First-principles data

At the HSE06-D3(BJ)//r²SCAN+rVV10 with a CCSD(T) cluster correction level, the etch step (*O)SiF3 + H2S(g) → *OH + SiF3(SH)(g) (H2S breaking the last Si-O back bond; once the site has reacted with 1 HF) on SiO2(0001) (α-quartz, 9.7 geminal SiOH/nm²) (computational cell spanning 1.44 nm² in the surface plane) (remark: r2SCAN+rVV10 missed its lab check on barriers) shows an energy barrier from the adsorbed reactants to the transition state of 2.25 eV, a ΔETS vs. isolated reactants of 1.81 eV and an activation energy of the reverse reaction starting from the adsorbed products of 1.45 eV.
At the r²SCAN+rVV10 level, the reaction BH2* → BH* + H* (decomposition of an adsorbed fragment; the group's H moves to a surface Si atom that is three or more bonds from its site, and its B atom bonds to a surface Si atom that is two bonds from its site) at neighbouring atoms of two dimers in one row (Si-BH2 and Si-H) on otherwise clean Si(001)-2×1 (2.36 nm² cell) (remark: this method missed its lab check on barriers; a state with two lone dangling bonds may have a lower, spin-polarized form; the reference surface isn't in its lowest form; the surface rearranged as it relaxed) shows an activation energy of 1.35 eV and an activation energy of the reverse reaction of 2.10 eV.